Computed values

When neutral Va_O (next to 2 Al and 1 V) in monoclinic VAlO₄ (space group P2/c) (24-atom supercell) is calculated with HSE06, the calculated maximum gap around the Fermi energy is 2.273 eV, the calculated energy gap between occupied and unoccupied states is 2.273 eV, the total spin magnetic moment of the cell is 2 Bohr magnetons and the largest local magnetic moment (spin contribution) is 0.815 Bohr magnetons.
We ran HISS on monoclinic PbLi₂Rb₂O₄(010) surface (space group C2/m) (3.4 Å slab) and found that its calculated electronic band gap is 3.48 eV.
We ran PBEsol on Y_Yb in tetragonal Au₂Yb (space group I4/mmm) (substitution level 1/9) and found that its average DOS within approximately ±0.4 eV of the Fermi level is 4.766 states/eV per atom.
We ran MACE-MPA-0 (machine-learned potential) on zeta-Ti₄N₃ (remark: doubtful: the cell is unstable against strain in DFT) and found that its elastic stiffness c44 is 47.28 GPa, its polycrystalline Poisson's ratio ν (Hill average) is 0.319, its longitudinal acoustic velocity (polycrystalline average) is 8.110 km/s, its S-wave velocity of the polycrystalline material is 4.180 km/s and its Debye temperature from elastic wave velocities is 631.6 K.